*MoCl4 + *Al → *MoCl3 + *AlCl on Mo(110) by harmonic transition-state theory on RPBE//rev-vdW-DF2 (remark: the saddle is only one stage's, and another may be higher; DFT didn't follow the whole path) → log₁₀(k_1/s⁻¹), forward step, per site with θ = 1 for each adsorbed reactant, T = 200 °C 6.6, log₁₀(k_1/s⁻¹), forward step, per site with θ = 1 for each adsorbed reactant, T = 300 °C 7.8, log₁₀(k_1/s⁻¹), forward step, per site with θ = 1 for each adsorbed reactant, T = 400 °C 8.5, base-10 logarithm of the per-site reverse rate constant in s⁻¹ at 300 °C and unit coverages 6.5
decomposition of surface-bound Ru(cyclo-CH2CHCHCHCHCH) to adsorbed Ru and adsorbed cyclo-CH2CHCHCHCHCH on ruthenium (0001) by harmonic transition-state theory on RPBE//rev-vdW-DF2 (remark: the path may rise further; only an estimate, as no saddle converged) → log10(k_f/s⁻¹) at 200 °C 2.5, log10(k_f/s⁻¹) at 300 °C 4.2, log10(k_f/s⁻¹) at 400 °C 5.4, base-10 logarithm of the per-site reverse rate constant in s⁻¹ at 300 °C and unit coverages 1.2
the reaction CHCC* → CH* + C2* on Si-terminated NiSi2(111) by harmonic transition-state theory on optB88-vdW//rev-vdW-DF2 (remark: the same calculation in rev-vdW-DF2 missed its lab check on barriers; the surface itself rearranges; a much lower path may exist) → log10(k_f/s⁻¹) at 200 °C -6.7, log10(k_f/s⁻¹) at 300 °C -3.3, log10(k_f/s⁻¹) at 400 °C -0.9, base-10 logarithm of the per-site reverse rate constant in s⁻¹ at 300 °C and unit coverages 4.6
the reaction SiBr2CH3* → SiBrCH3* + Br* on Si-terminated NbSi2(10-12) by harmonic transition-state theory on RPBE//rev-vdW-DF2 (remark: no saddle, as the path falls straight to the products) → log10(k_f/s⁻¹) at 200 °C 11.0, log10(k_f/s⁻¹) at 300 °C 11.3, log10(k_f/s⁻¹) at 400 °C 11.5, base-10 logarithm of the per-site reverse rate constant in s⁻¹ at 300 °C and unit coverages 7.4
*H2O2 + *Cl → *OOH + *HCl on Ni(111) by harmonic transition-state theory on optB88-vdW//rev-vdW-DF2 (remark: the same calculation in rev-vdW-DF2 missed its lab check on barriers; only an estimate, as no saddle converged; a reactant or product has no intact minimum) → log₁₀(k_1/s⁻¹), forward step, per site with θ = 1 for each adsorbed reactant, T = 200 °C 3.4, log₁₀(k_1/s⁻¹), forward step, per site with θ = 1 for each adsorbed reactant, T = 300 °C 5.0, log₁₀(k_1/s⁻¹), forward step, per site with θ = 1 for each adsorbed reactant, T = 400 °C 6.0
the reaction Si3H8* → SiH3SiHSiH3* + H* on Si/Ti-terminated C54-TiSi2(131) (axes a < b < c) by harmonic transition-state theory on optB88-vdW//rev-vdW-DF2 (remark: the same calculation in rev-vdW-DF2 missed its lab check on barriers; it probably has a faster way to split) → log10(k_f/s⁻¹) at 200 °C 12.2, log10(k_f/s⁻¹) at 300 °C 12.4, log10(k_f/s⁻¹) at 400 °C 12.6, base-10 logarithm of the per-site reverse rate constant in s⁻¹ at 300 °C and unit coverages 6.6, log10 of the reactive sticking probability at 300 °C 0.0
step with initial state CH* and final state C* + H* on Ir (211) by harmonic transition-state theory on optB88-vdW//rev-vdW-DF2 (remark: the same calculation in rev-vdW-DF2 missed its lab check on barriers) → log10(k_f/s⁻¹) at 200 °C 3.9, log10(k_f/s⁻¹) at 300 °C 5.5, log10(k_f/s⁻¹) at 400 °C 6.7, base-10 logarithm of the per-site reverse rate constant in s⁻¹ at 300 °C and unit coverages 5.5
the reaction CH3C(N)NCH(CH2)CH2* → CH3C(N)NCH(CH)CH2* + H* on Al/Co-terminated CoAl(110) by harmonic transition-state theory on r2SCAN+rVV10//rev-vdW-DF2 (remark: the same calculation in rev-vdW-DF2 missed its lab check on barriers; the slab's lower magnetic state isn't used) → log10(k_f/s⁻¹) at 200 °C 8.9, log10(k_f/s⁻¹) at 300 °C 9.7, log10(k_f/s⁻¹) at 400 °C 10.3, base-10 logarithm of the per-site reverse rate constant in s⁻¹ at 300 °C and unit coverages 7.2
reaction Rh(acac)(cod)* + O* → Rh(acac)* + cyclo[CH(O)CH2CH2CHCHCH2CH2CH]* on Rh(211), acac: acetylacetonate, cod: 1,5-cyclooctadiene by harmonic transition-state theory on r2SCAN+rVV10//rev-vdW-DF2 (remark: the same calculation in rev-vdW-DF2 missed its lab check on barriers; the saddle is only one stage's, and another may be higher; a much lower path may exist; DFT didn't follow the whole path; the slab's lower magnetic state isn't used) → log₁₀(k_1/s⁻¹), forward step, per site with θ = 1 for each adsorbed reactant, T = 200 °C -16.9, log₁₀(k_1/s⁻¹), forward step, per site with θ = 1 for each adsorbed reactant, T = 300 °C -11.8, log₁₀(k_1/s⁻¹), forward step, per site with θ = 1 for each adsorbed reactant, T = 400 °C -8.2, base-10 logarithm of the per-site reverse rate constant in s⁻¹ at 300 °C and unit coverages -16.1
the reaction TiCpNCl* → TiCpN* + Cl* on N/Ti-terminated TiN(100) by harmonic transition-state theory on RPBE//rev-vdW-DF2 → log10(k_f/s⁻¹) at 200 °C 1.9, log10(k_f/s⁻¹) at 300 °C 3.9, log10(k_f/s⁻¹) at 400 °C 5.3, base-10 logarithm of the per-site reverse rate constant in s⁻¹ at 300 °C and unit coverages 8.7
dissociation of adsorbed SiFI into adsorbed SiI and F on the Co/Si-terminated CoSi(100) surface by harmonic transition-state theory on rev-vdW-DF2 (remark: this method missed its lab check on barriers) → log10(k_f/s⁻¹) at 200 °C 5.1, log10(k_f/s⁻¹) at 300 °C 6.4, log10(k_f/s⁻¹) at 400 °C 7.4, base-10 logarithm of the per-site reverse rate constant in s⁻¹ at 300 °C and unit coverages 7.6
the reaction Pt(CH3)* + H* → Pt* + CH4* on Pt(111) by harmonic transition-state theory on optB88-vdW//rev-vdW-DF2 (remark: the same calculation in rev-vdW-DF2 missed its lab check on barriers; the saddle is only one stage's, and another may be higher; DFT didn't follow the whole path) → log₁₀(k_1/s⁻¹), forward step, per site with θ = 1 for each adsorbed reactant, T = 200 °C 8.3, log₁₀(k_1/s⁻¹), forward step, per site with θ = 1 for each adsorbed reactant, T = 300 °C 9.2, log₁₀(k_1/s⁻¹), forward step, per site with θ = 1 for each adsorbed reactant, T = 400 °C 9.9, base-10 logarithm of the per-site reverse rate constant in s⁻¹ at 300 °C and unit coverages 10.4
dissociation of adsorbed AlHI2 into adsorbed AlHI and I on the Al/Sc-terminated Al3Sc(111) surface by harmonic transition-state theory on r2SCAN+rVV10//rev-vdW-DF2 (remark: the same calculation in rev-vdW-DF2 missed its lab check on barriers) → log10(k_f/s⁻¹) at 200 °C 11.0, log10(k_f/s⁻¹) at 300 °C 11.2, log10(k_f/s⁻¹) at 400 °C 11.4, base-10 logarithm of the per-site reverse rate constant in s⁻¹ at 300 °C and unit coverages 9.5, log10 of the reactive sticking probability at 300 °C 0.0
the reaction Al(C2H5)F2* → AlF2* + C2H5* on Al/Ir-terminated IrAl(110) by harmonic transition-state theory on rev-vdW-DF2 (remark: this method missed its lab check on barriers; the saddle has no imaginary mode on a rigid slab; an earlier saddle may be higher) → log10(k_f/s⁻¹) at 200 °C 10.5, log10(k_f/s⁻¹) at 300 °C 10.8, log10(k_f/s⁻¹) at 400 °C 11.0, base-10 logarithm of the per-site reverse rate constant in s⁻¹ at 300 °C and unit coverages 8.7, log10 of the reactive sticking probability at 300 °C 0.0
the reaction Al(dmap)Cl* → Al(dmap)* + Cl* on Al/Ni-terminated NiAl(110), dmap: 1-dimethylamino-2-propoxide by harmonic transition-state theory on r2SCAN+rVV10//rev-vdW-DF2 (remark: the same calculation in rev-vdW-DF2 missed its lab check on barriers) → log10(k_f/s⁻¹) at 200 °C 4.9, log10(k_f/s⁻¹) at 300 °C 6.3, log10(k_f/s⁻¹) at 400 °C 7.3
*NH2 + *O → *NH + *OH on Cu(111) by harmonic transition-state theory on optB88-vdW//rev-vdW-DF2 (remark: the same calculation in rev-vdW-DF2 missed its lab check on barriers) → log₁₀(k_1/s⁻¹), forward step, per site with θ = 1 for each adsorbed reactant, T = 200 °C 6.1, log₁₀(k_1/s⁻¹), forward step, per site with θ = 1 for each adsorbed reactant, T = 300 °C 7.3, log₁₀(k_1/s⁻¹), forward step, per site with θ = 1 for each adsorbed reactant, T = 400 °C 8.2, base-10 logarithm of the per-site reverse rate constant in s⁻¹ at 300 °C and unit coverages 5.8
elementary step SiCl2CH3* → CH3* + SiCl2* over silicon-terminated ZrSi2(021) indexed with c < a < b by harmonic transition-state theory on rev-vdW-DF2 (remark: this method missed its lab check on barriers) → log10(k_f/s⁻¹) at 200 °C -3.6, log10(k_f/s⁻¹) at 300 °C -0.8, log10(k_f/s⁻¹) at 400 °C 1.2, base-10 logarithm of the per-site reverse rate constant in s⁻¹ at 300 °C and unit coverages -3.0
the reaction CH3CCCCH3* → CH3CCCCH2* + H* on Co/Si-terminated CoSi2(110) by harmonic transition-state theory on optB88-vdW//rev-vdW-DF2 (remark: the same calculation in rev-vdW-DF2 missed its lab check on barriers) → log10(k_f/s⁻¹) at 200 °C 6.2, log10(k_f/s⁻¹) at 300 °C 7.2, log10(k_f/s⁻¹) at 400 °C 7.9, base-10 logarithm of the per-site reverse rate constant in s⁻¹ at 300 °C and unit coverages 8.0
Ti(CH3)F3* + H* -> TiF3* + CH4* step on the Al-terminated Al3Ti(110) slab by harmonic transition-state theory on RPBE//rev-vdW-DF2 → log₁₀(k_1/s⁻¹), forward step, per site with θ = 1 for each adsorbed reactant, T = 200 °C 6.4, log₁₀(k_1/s⁻¹), forward step, per site with θ = 1 for each adsorbed reactant, T = 300 °C 7.7, log₁₀(k_1/s⁻¹), forward step, per site with θ = 1 for each adsorbed reactant, T = 400 °C 8.7, base-10 logarithm of the per-site reverse rate constant in s⁻¹ at 300 °C and unit coverages 2.7
dissociation of adsorbed CH3C(CH)O into adsorbed CH3CCH and O on the Al/Rh-terminated RhAl(110) surface by harmonic transition-state theory on RPBE//rev-vdW-DF2 → log10(k_f/s⁻¹) at 200 °C 3.4, log10(k_f/s⁻¹) at 300 °C 5.1, log10(k_f/s⁻¹) at 400 °C 6.3, base-10 logarithm of the per-site reverse rate constant in s⁻¹ at 300 °C and unit coverages 0.5
*CH2C(O)CHC(CH)O + *O → *CH2C(O)CHC(C)O + *OH on Co(0001) by harmonic transition-state theory on optB88-vdW//rev-vdW-DF2 (remark: the same calculation in rev-vdW-DF2 missed its lab check on barriers) → log₁₀(k_1/s⁻¹), forward step, per site with θ = 1 for each adsorbed reactant, T = 200 °C -1.9, log₁₀(k_1/s⁻¹), forward step, per site with θ = 1 for each adsorbed reactant, T = 300 °C 0.8, log₁₀(k_1/s⁻¹), forward step, per site with θ = 1 for each adsorbed reactant, T = 400 °C 2.6, base-10 logarithm of the per-site reverse rate constant in s⁻¹ at 300 °C and unit coverages 4.1
decomposition of adsorbed CCCC to adsorbed CCC and adsorbed atomic carbon over the Si-terminated (011) surface of MnP-structured RhSi (lattice constants b < a < c) by harmonic transition-state theory on RPBE//rev-vdW-DF2 → log10(k_f/s⁻¹) at 200 °C -10.9, log10(k_f/s⁻¹) at 300 °C -6.9, log10(k_f/s⁻¹) at 400 °C -4.0, base-10 logarithm of the per-site reverse rate constant in s⁻¹ at 300 °C and unit coverages 5.6